Simulation summary

Within r2SCAN ΔSCF, a Zn atom (neighbours O at 1.93, 1.93, 1.96 and 2.12 Å; nearest metal In at 2.86 Å) in a-InGaZnO$_{4}$ model prepared by cooling at 270 K/ps (defect-free, melt-quenched sample 6) (remark: not checked against measurements; a learned potential made the glass) is found to have a zinc 2p core-level binding energy minus its mean value in the film without defects of -0.24 eV.